Simulation summary

[rev-vdW-DF2] surface reaction SiFCH3* → SiCH3* + F* on the Si-terminated MnP-type RhSi(011) surface (axes b < a < c): Si-F distance in the transition state (breaking bond) = 2.31 Å, magnitude of the transition state's imaginary frequency (rigid slab) = 86 cm-1, net Bader charge on the adsorbate in the transition state = 0.10 e, zero-point correction to the forward barrier = -0.03 eV
[rev-vdW-DF2] splitting of chemisorbed SiF3N(CH3)2 into adsorbed SiF2N(CH3)2 and a fluorine adatom on Si-terminated CoSi2(111) (remark: the saddle is mainly another motion than the bond's breaking): Si-F distance in the transition state (breaking bond) = 1.62 Å, magnitude of the transition state's imaginary frequency (rigid slab) = 78 cm-1, net Bader charge on the adsorbate in the transition state = -0.43 e, zero-point correction to the forward barrier = 0.00 eV
[rev-vdW-DF2] SiF2N(CH3)2(ads) → SiFN(CH3)2(ads) + F(ads) on Si-terminated tetragonal MoSi2(112): Si-F distance in the transition state (breaking bond) = 1.98 Å, magnitude of the transition state's imaginary frequency (rigid slab) = 171 cm-1, net Bader charge on the adsorbate in the transition state = -0.66 e, zero-point correction to the forward barrier = -0.04 eV